DFT results

SiO₂(101) (α-cristobalite, single SiOH: 4.9 nm⁻²), surface O atom (bonded to Si, and to Mn of the adsorbate; 0.3 Å below the adsorbate-free surface's top heavy atom) beside the adsorbed product of the step O-Mn(EtCp)* + H2S → O-Mn(SH)* + EtCpH (earlier: Mn(EtCp)2 binds at O-H and loses EtCp as EtCpH), adsorbed at an areal density of 0.61/nm² by PBEsol ΔSCF on r2SCAN+rVV10 geometries (remark: its lab check passed, but had no case like this; the product may have lower forms) → core-level O 1s binding energy (from the vacuum level of the adsorbate-free surface, calibrated to one measured line) 536.06 eV, core-level O 1s binding-energy shift (relative to the substrate's own line) -1.88 eV
clean (0001) face of Al₂O₃ in the alpha phase, surface O atom (bonded to 2 Al, and to C of the adsorbate; 0.4 Å above the adsorbate-free surface's top heavy atom) beside intact adsorbed dicobalt hexacarbonyl tert-butylacetylene, adsorbed at an areal density of 0.73/nm² by PBEsol ΔSCF on r2SCAN+rVV10 geometries (remark: its lab check passed, but had no case like this; a bond of the surface opens) → core-level O 1s binding energy (from the vacuum level of the adsorbate-free surface, calibrated to one measured line) 537.96 eV, core-level O 1s binding-energy shift (relative to the substrate's own line) 2.50 eV
clean monoclinic HfO₂(1̄11) surface, surface O atom (bonded to 2 Hf, and to Si of the adsorbate; level with the adsorbate-free surface's top heavy atom) beside intact adsorbed SiH3(NiPr2), adsorbed at an areal density of 0.76/nm² by r2SCAN ΔSCF on r2SCAN+rVV10 geometries (remark: its lab check passed, but had no case like this; at best metastable, as a reacted form is lower) → core-level O 1s binding energy (from the vacuum level of the adsorbate-free surface, calibrated to one measured line) 535.20 eV, core-level O 1s binding-energy shift (relative to the substrate's own line) -0.29 eV, initial-state part of the O 1s shift (relative to the substrate's own line) -0.62 eV, final-state (screening) part of the O 1s shift (relative to the substrate's own line) 0.33 eV
1 ML H(fcc)/Ru(0001), O atom (bonded to C and Si; one of 3 alike) of intact adsorbed (3-aminopropyl)triethoxysilane, adsorbed at an areal density of 0.63/nm² by r2SCAN ΔSCF on r2SCAN+rVV10 geometries (remark: its lab check passed, but had no case like this; at best metastable, as a reacted form is lower; the hole is probably overscreened in this small cell) → core-level O 1s binding energy (from the Fermi level, calibrated to one measured line) 532.65 eV
bixbyite (Ia-3) In₂O₃ with a hydroxylated (111) face carrying bridging OH at an areal density of 3.4 nm⁻², O atom (in C2H6InO3; bonded to H and O; donating an H bond to O) of the adsorbed product of the step O-InMe2* + O3 → O-InMe(CH2-OOOH)* (earlier: InMe3 binds at O-H and loses Me as CH4), adsorbed at an areal density of 0.56/nm² by PBEsol ΔSCF on r2SCAN+rVV10 geometries (remark: its lab check passed, but had no case like this; the product may have lower forms; less sure, as electrons probably drifted into a level that the hole pulls down) → core-level O 1s binding energy (from the vacuum level of the adsorbate-free surface, calibrated to one measured line) 537.45 eV, core-level O 1s binding-energy shift (relative to the substrate's own line) 3.39 eV